Formula & Space group & System & Method & Remark & Result \\
\hline
O vacancy close to the Ge(111)/GeO₂ interface & - & 0.6 Å into the amorphous GeO2 from interface 1, at a site bonded to 2 Ge, Fermi level at the VBM of Ge, against O2 molecules & HSE06 & one site in one model; not checked against measurements & defect formation energy E_f for q = +1 4.03 eV; defect formation energy E_f for q = 0 2.74 eV; defect formation energy E_f for q = -1 3.79 eV; defect formation energy E_f for q = -2 4.88 eV \\
amorphous HfO₂ bearing 6.7 OH groups per square nanometer & - & surface Hf atom (bonded to 6 O, and to F of the adsorbate; 3.3 Å below the adsorbate-free surface's top heavy atom; one of 2 alike) beside intact adsorbed TaF5, coverage 0.84 per nm² & HSE06 ΔSCF on r2SCAN+rVV10 geometries & its lab check passed, but had no case like this; one small patch, and a learned potential made the glass; less sure for a transition metal in a compound & binding energy offset of the hafnium 4f7/2 photoemission peak from the substrate's own peak 0.28 eV \\
Al,Y-codoped polar orthorhombic (Pca2_1) HfO₂ with Al on 3.12% and Y on 3.12% of the cation sites and compensating vacancies on 1.56% of the O sites & - & stress-free, one quasi-random Hf30AlYO63 cell, uniform polarization reversal with oxygen crossing the cation planes, through Pbcm & LDA & not checked against measurements & activation barrier for ferroelectric switching 143.7 meV per formula unit; energy of the switched state relative to the initial state, with the dopant sites unchanged -0.7 meV per formula unit; P_s along c (ΔP/2) 69.5 μC/cm² \\
dimolybdenum carbide & #60 & Pd impurity, rich limits set by the pure elements or spontaneous vacancies, ignoring other compounds & RPBE on r2SCAN geometries & not checked against measurements & activation energy for interstitial diffusion at equilibrium under Mo-rich conditions, referenced to the most stable site 4.63 eV; activation energy for interstitial diffusion at equilibrium under C-rich conditions, referenced to the most stable site 4.90 eV \\
amorphous SiO2 on β-Ga2O3(-201) & - & O atom (bonded to 1 Si at 1.59 Å and 1 Ga at 1.81 Å with an angle of 137°; 3.1 Å from the defect's centre; 1.1 Å into the amorphous SiO2 from the interface) at interstitial H (charge -1; 1.1 Å into the β-Ga2O3 from the interface) in a stack & r2SCAN ΔSCF on HSE06 geometries & atoms' shifts narrowly missed their lab check; one small model of the interface; includes a wider rearrangement of the stack; a lower structure may be missing & E_B(O 1s, with defect) − E_B(O 1s, same atom without defect) -2.23 eV \\
SiCl₂N(CH₃)₂* → N(CH₃)₂* + SiCl₂* on Co/Si-terminated CoSi₂(110) & - & - & RPBE//rev-vdW-DF2 & not checked against measurements & reaction energy relative to isolated adsorbed species, without coadsorbate interactions -0.02 eV \\
a-In-Zn-O (cation ratio In:Zn = 2:1) & - & In atom (neighbours O at 2.09, 2.16 and 2.18 Å; H at 1.87 Å; nearest metal In at 3.26 Å; 1.87 Å from the defect) at an O vacancy with one H 3.3 Å away (charge 0; as H on metal; the missing O was bonded to 1 In and 2 Zn; the metals nearest to the vacant site are In at 2.0 Å, In at 2.0 Å, In at 2.6 Å, In at 2.7 Å and In at 3.8 Å) & HSE06 on r2SCAN geometries & a learned potential made the glass; it may ionize in a larger cell; this form is never the stable one in HSE06 & atomic s spin population ρ_s in the PAW sphere 0.050 electrons; on-site p spin magnetisation within the PAW radius 0.040 electrons; n_d↑ − n_d↓ in the atom's PAW sphere 0.010 electrons \\
Sn at the Mo(110)/TaN(0001) coincidence interface with Ta-terminated WC-type TaN & - & substituting on the most open Mo site, one solute atom per 1.05 nm², matched at 15:14 surface cells, rotated by 0.4°, TaN strained by 1.4% and -0.7% & r2SCAN & not checked against measurements; an idealized interface, with no sites tried inside the TaN & segregation energy ΔE_seg from a bulk Mo substitutional site (negative if bound) -0.28 eV \\